According to LDA, a two-dimensional structure of La2SeF2Cl2 (R-3m) (2-layer stack) has a directionally averaged hole effective mass (harmonic mean) of 0.591 m₀.
At the PBEsol level, Li2RaSiS4 (I-42m) shows a directionally averaged hole effective mass (harmonic mean) of 0.988 m₀, a Voigt–Reuss–Hill shear modulus of 20.74 GPa, a Young's modulus (Voigt–Reuss–Hill average) of 53.80 GPa, a c11 of 74.21 GPa and a c12 of 36.93 GPa.